We ran rev-vdW-DF2 on Al(N(CH3)2)2Cl* → Al(N(CH3)2)Cl* + N(CH3)2* on the Al-terminated NiAl(100) surface and found that its TS Al···N distance (bond cleavage) is 3.30 Å, its magnitude of the imaginary frequency at the transition state in the rigid-slab approximation is 90 cm-1, its net adsorbate charge at the transition state from Bader analysis is -1.61 e and its zero-point energy correction to the forward activation energy is -0.07 eV.